According to MACE-MPA-0 (machine-learned potential), YHfNO2 (space group I2_12_12_1, No. 24) has a mean atomic volume of 13.3 Å³ per atom.
At the GGA-PBEsol level, Au2Pd4Sn3 (space group P-1, No. 2) shows a mass per unit volume of 12.25 g cm⁻³, a mean distance to the closest neighbouring atom of 2.741 Å, a unit cell dimension a of 4.677 Å, a b-axis lattice constant of 4.790 Å, a unit-cell parameter c of 8.271 Å and a d_avg (Pd site to first-shell neighbours) of 2.913 Å.
At the r²SCAN level, Ba5As2OSe (space group P4/mmm) (on the lattice of Ba5Sb2OSe) shows a theoretical lowest direct band-gap energy E_dir of 1.012 eV.
According to rev-vdW-DF2, C4H5N3Se (space group P-1, No. 2) (external pressure of 4.5 GPa) has a mean atomic volume of 9.0 Å³ per atom.
At the r²SCAN+rVV10 level, Nb5Ni2 (space group I4/mmm, No. 139) (external pressure of 16 GPa) shows a mean atomic volume of 14.7 Å³ per atom.
At the GGA-PBEsol level, a two-dimensional crystal of WCrO6 (remark: doubtful) shows an E_vac − E_VBM of 8.97 eV.
At the DFT-LDA level, Pb2CdCl6 (space group P-31m, No. 162) shows a theoretical band-gap energy of 2.91 eV.
At the DFT-LDA level, NbIrSi (space group F-43m) (on the lattice of NbIrGe) shows a G_Hill of 86.50 GPa, an E_VRH of 226.5 GPa, a single-crystal elastic constant C11 of 285.0 GPa, a single-crystal elastic constant C12 of 154.3 GPa and a single-crystal elastic constant C44 of 104.4 GPa.
According to rev-vdW-DF2, Sn4S3SeTe4 (space group P3m1, No. 156) has a formation enthalpy of -0.10 eV/atom.
At the HSE level, VNi5 (space group C2/m) shows an electronic DOS in a window of about ±0.2 eV centered on the Fermi energy of 0.512 states/eV per atom.
According to GAM, Co3Ni3Cu (space group Cm, No. 8) has a total magnetic moment per atom of 1.04 μ_B/atom.
According to GGA-PBEsol, Lu3Cu3SeS5 (space group P31m) (+1.5% shear strain between [1-100] and [11-20]) (remark: doubtful) has an electron band mass of 0.62 m_e.
At the r²SCAN level, CaIn2SnO6 (space group R-3) shows an electron band mass of 0.33 m_e.
At the PET-OMat-S (machine-learned potential) level, VNi3 (space group P6_3/mmc, No. 194) (remark: without LO-TO splitting) shows a highest optical phonon frequency at Γ of 289 cm-1.
According to r²SCAN, Sc4ZrSe (space group C2/c, No. 15) has a formation enthalpy of -0.48 eV/atom.
In experiments on unstrained Cu2ZnSiS4 (wurtz-stannite, Pmn21), the band gap is 2.97 eV (300 K, indirect). According to DD-r²SCANH, Cu2ZnSiS4 (space group Pmn21) (-0.75% uniaxial strain along [001]) has a theoretical band-gap energy of 2.81 eV.